With r2SCAN+rVV10, we obtain for Rb2CO3 (P2_1/c) a shear modulus of 13 GPa and an elastic modulus (E) of 34 GPa.
With r²SCAN, we obtain for TmZn2 (Imma) a shear modulus of 51 GPa and an elastic modulus (E) of 127 GPa.
Calculations on SrZnIn2Sn (I4mm) with r2SCAN+rVV10 yield a shear modulus of 21 GPa and an elastic modulus (E) of 54 GPa.
Calculations on Ti6CN5 (C2/m) with r²SCAN yield a shear modulus of 205 GPa and an elastic modulus (E) of 496 GPa.
With r²SCAN, we obtain for V3GaC2 (P6_3/mmc) a shear modulus of 152 GPa and an elastic modulus (E) of 370 GPa.
With r2SCAN+rVV10, we obtain for Ag2MgSiTe4 (I-42m) a shear modulus of 14 GPa and an elastic modulus (E) of 37 GPa.
Calculations on PtW7Se16 (P1) with r2SCAN+rVV10 yield a shear modulus of 31 GPa and an elastic modulus (E) of 76 GPa.
With r²SCAN, we obtain for CuInSiTe4 (I-4) a shear modulus of 18 GPa and an elastic modulus (E) of 45 GPa.
With r²SCAN, we obtain for ScTi3N4 (R-3m) a shear modulus of 197 GPa and an elastic modulus (E) of 476 GPa.
Calculations on Mo5C2 (C2/c) with r²SCAN yield a shear modulus of 127 GPa and an elastic modulus (E) of 334 GPa.
With r²SCAN, we obtain for YRhZn (Pnma) a shear modulus of 31 GPa and an elastic modulus (E) of 86 GPa.
Calculations on La3CoSn7 (Amm2) with r2SCAN+rVV10 yield a shear modulus of 39 GPa and an elastic modulus (E) of 99 GPa.
With r²SCAN, we obtain for Ag2P3 (C2/m) a shear modulus of 21 GPa and an elastic modulus (E) of 57 GPa.
With r2SCAN+rVV10, we obtain for smirnite (Bi2O2(TeO3)) a shear modulus of 31 GPa and an elastic modulus (E) of 77 GPa.
With r2SCAN+rVV10, we obtain for MnPSe3 (C2/m) a shear modulus of 17 GPa and an elastic modulus (E) of 43 GPa.
With r²SCAN, we obtain for Mn6Co5Ga (Cmmm) a shear modulus of 100 GPa and an elastic modulus (E) of 246 GPa.